polar orthorhombic (Pca21) HfO2 with C on 3.12% of the cation sites, stress-free, one quasi-random Hf31CO64 cell, single domain, axis 1 the long one and 3 along the polarization as counted from fluorite; r²SCAN+rVV10 (remark: not checked against measurements); d33: -1.3 pm/V; d31: -2.5 pm/V; d32: -1.9 pm/V; d15: -2.4 pm/V; d24: 5.9 pm/V; piezoelectric strain coefficient d33,f of a laterally clamped film, along c: -2.68 pm/V
Ge (space group Fd3̄m), under isotropic tensile stress; r2SCAN; Ge–Ge distance for the most elongated neighbor pair under 0% average linear strain: 2.460 Å; Ge–Ge distance for the most elongated neighbor pair under 0.8% average linear strain: 2.480 Å; Ge–Ge distance for the most elongated neighbor pair under 2% average linear strain: 2.509 Å; Ge–Ge distance for the most elongated neighbor pair under 4% average linear strain: 2.558 Å; Ge–Ge distance for the most elongated neighbor pair under 6% average linear strain: 2.608 Å; Ge–Ge distance for the most elongated neighbor pair under 8% average linear strain: 2.657 Å
amorphous InGaZnO4 (cooled at 270 K/ps), In atom (bonded to 5 O at 2.04 to 2.24 Å) (the higher in coupling of 2 such), defect-free, quenched sample 3; r²SCAN with semicore states (remark: such values missed their lab check, which had only other elements; a learned potential made the glass); ¹¹⁵In nuclear quadrupole coupling constant (C_Q): 388 MHz
F_i defect in amorphous In-Zn oxide, cation ratio In:Zn = 2:1, site of a threefold-coordinated fluoride anion at charge -1, F bound to Zn at 1.98 and 1.98 Å and In at 2.46 Å, E_F at the bottom of the conduction band, ½F₂ reference; HISS (remark: a learned potential made the glass; not checked against measurements; one site in one model); formation energy in charge state -1: -3.32 eV
wurtzite AlN containing 16.7 at.% iron relative to total cations, fully relaxed Al₄₀Fe₈N₄₈ supercell, one special quasi-random structure; HSE06 (remark: an electronic state is unsure); clamped static relative permittivity perpendicular to the c axis: 8.56; ε_∥(0) for E ∥ c at fixed strain: 10.16
the reaction CH3NH* → CH3* + NH* on N-terminated ε-TaN(10-11); rev-vdW-DF2; C-N separation at the saddle point for the dissociating bond: 1.92 Å; modulus of the imaginary harmonic frequency of the transition structure on a rigid slab: 667 1/cm; q_Bader(ads) at the TS: -0.79 e; ZPE correction to E_a,fwd: -0.13 eV
amorphous Al2O3 between TiN(001) electrodes with 5.2 more O per nm², O atom (bonded to 2 Al at 1.83 to 1.91 Å and 1 Y at 2.26 Å; bonded to the added Y; 4.2 Å into the amorphous Al2O3 from the electrode's outer plane) at Y on Al's site (3.6 Å into the amorphous Al2O3 from the electrode's outer plane) in a stack; r²SCAN ΔSCF (remark: atoms' shifts narrowly missed their lab check; one small model of the interface; the stack has a lower, rebuilt form; includes a wider rearrangement of the stack; atoms move off their sites; the shift's zero is unsure by a few tenths of an eV); O 1s binding energy shift with respect to the average in defect-free amorphous Al₂O₃ at 3–5.5 Å from the metal: -0.80 eV
the reaction CH3OH* → CH3O* + H* on Mo(111); harmonic transition-state theory on r²SCAN+rVV10//rev-vdW-DF2 (remark: the same calculation in rev-vdW-DF2 missed its lab check on barriers); 200 °C forward rate constant, log10(k/s⁻¹): 9.7; 300 °C forward rate constant, log10(k/s⁻¹): 10.3; 400 °C forward rate constant, log10(k/s⁻¹): 10.7; log10 of the reverse rate constant in s⁻¹ at 300 °C, per site at unit coverages: -1.5; log10 of the reaction probability per gas-surface collision at 300 °C: 0.0
gas-phase dissociation GeMe(OMe)2 → GeMe(OMe) + OCH3; B2GP-PLYP-D3(BJ)//ωB97X-D3(BJ) (remark: not checked against measurements); 0 K bond dissociation energy: 2.18 eV
TiN(001)/a-ZrO₂/TiN(001) stack with 5.2 extra O atoms per nm², Zr atom (bonded to 7 O at 1.99 to 2.79 Å; bonded to the added O; 3.6 Å into the amorphous ZrO2 from the electrode's outer plane) at interstitial O (1.7 Å into the amorphous ZrO2 from the electrode's outer plane) in a stack; PBEsol ΔSCF on r²SCAN geometries (remark: atoms' shifts narrowly missed their lab check; one small model of the interface; includes a wider rearrangement of the stack; atoms move off their sites); Zr 3d core-level shift relative to the same atom in the defect-free structure: -0.26 eV; Zr 3d core-level shift in the initial-state approximation, with respect to the same atom in the absence of the defect: -0.48 eV; Zr 3d chemical shift due to final-state effects, relative to the same atom in the defect-free system: 0.22 eV
the reaction SiH2F* → SiHF* + H* on Ir(211); optB88-vdW//rev-vdW-DF2 (remark: not checked against measurements; a pose with a barely broken bond is lower); reaction energy for separately adsorbed reactants and products: -1.31 eV
isolated system of one neutral chromium atom and one neutral indium atom, most stable electronic state found within the spin-unrestricted approach; scalar-relativistic ωB97M-V (remark: unlike r2SCAN's); twice the total spin projection (2S_z) at 0.3 Å: 1; twice the total spin projection (2S_z) at 0.6 Å: 1; twice the total spin projection (2S_z) at 1 Å: 1; twice the total spin projection (2S_z) at 1.1 Å: 1; twice the total spin projection (2S_z) at 1.2 Å: 3; twice the total spin projection (2S_z) at 1.6 Å: 3
isolated system of one neutral sodium atom and one neutral cadmium atom, lowest-energy state found, with respect to the isolated atoms; scalar-relativistic LDA (remark: not checked against measurements); interaction energy at a separation of 1.1 Å: 60.07 eV; interaction energy at a separation of 1.2 Å: 38.76 eV; interaction energy at a separation of 1.3 Å: 25.46 eV; interaction energy at a separation of 1.4 Å: 17.09 eV; interaction energy at a separation of 1.5 Å: 11.66 eV; interaction energy at a separation of 1.6 Å: 8.089 eV
amorphous In-Ga-Zn-O (In:Ga:Zn = 1:2:1), Ga atom (bonded to 4 O; 3.42 Å from the defect) at an O vacancy holding two H (charge 0; as two H on metals; the missing O was bonded to 1 Ga and 3 Zn; nearest metals Zn at 1.7 Å, Zn at 1.9 Å, Zn at 1.9 Å, Ga at 2.4 Å and In at 3.5 Å); LAK on r²SCAN geometries (remark: such values missed their lab check; a learned potential made the glass; includes a lasting rearrangement of the glass); quadrupole interaction constant C_Q of the ⁷¹Ga nucleus: 13.3 MHz
polar orthorhombic (Pca21) HfO2 with Sc on 12.5% of the cation sites and compensating vacancies on 3.12% of the O sites, (111) film at -2% biaxial strain, one quasi-random Hf28Sc4O62 cell; PBEsol (remark: not checked against measurements); cell length a: 5.153 Å; unit-cell parameter b: 5.000 Å; c-axis lattice constant: 5.039 Å
a free-standing (110) film of 8 cation layers cut from polar orthorhombic (Pca21) HfO2, polar axis c, with 1 × (O replaced by 2 F) on each face per 36 Å² cell; HSE06 on r²SCAN+rVV10 geometries (remark: this method missed its lab check; the k-mesh can miss a band edge); ionisation energy from the bulk band edge (mean of both faces): 9.20 eV